{"compound": "zinc-blende GaAs", "space_group": "F-43m", "system": "As on Ga's site next to O on As's site, charge -1, atom: As with 3 As at 2.50 to 3.03 Å, 1 Ga at 2.67 Å and 1 O at 2.75 Å, part of the defect", "method": "HSE06 ΔSCF on r2SCAN geometries", "remark": "such values missed their lab check; one k-point can split like atoms by about 0.3 eV", "core-level As 3d binding-energy shift (relative to the perfect crystal) [eV]": 0.15}
{"compound": "CuAu-I ordered InGaAs₂", "space_group": "P4̄m2", "system": "H–S complex (Hᵢ–S_As), In and Ga in alternate (001) planes (the real alloy is mostly random), charge 0, atom: As with 2 Ga at 2.45 to 2.46 Å and 2 In at 2.61 to 2.64 Å, 3.0 Å from the defect", "method": "PBEsol ΔSCF on r2SCAN geometries", "remark": "such values missed their lab check; one k-point can split like atoms by about 0.3 eV", "core-level As 3d binding-energy shift (relative to the perfect crystal) [eV]": -0.13}
{"compound": "Al1 As1", "system": "H–Te complex (Hᵢ–Te_As), charge 0, atom: As with 4 Al at 2.43 to 2.46 Å, 3.0 Å from the defect", "method": "PBEsol ΔSCF on r2SCAN geometries", "remark": "such values missed their lab check; one k-point can split like atoms by about 0.3 eV", "core-level As 3d binding-energy shift (relative to the perfect crystal) [eV]": -0.12}
{"compound": "4H-SiC", "system": "B–As complex (B_Si–As_Si), 4H polytype, charge 0, on the Si site with 4 C at 1.88 to 1.89 Å and the Si site with 4 C at 1.89 to 1.90 Å, atom: As with 4 C at 1.93 to 1.94 Å, part of the defect", "method": "HSE06 ΔSCF on r2SCAN geometries", "remark": "such values missed their lab check", "core-level As 3d binding-energy shift (relative to As on Si's site at charge +1) [eV]": -0.52}